Computed values

* CNC(CH2)NC adsorbed on N-precovered Ru(0001) with 3.9 N atoms per nm², 1.02 nm² cell: rev-vdW-DF2 (remark: the layer rearranges into a higher form than its reference, and a lower one may exist; the search may have missed a lower arrangement of the layer) shortest bond from adsorbate C to surface Ru 2.01 Å, shortest bond from adsorbate N to surface Ru 2.17 Å, longest C-N bond length within the adsorbate 1.40 Å, C-C bond length within the adsorbate 1.45 Å, C-H bond length within the adsorbate 1.09 Å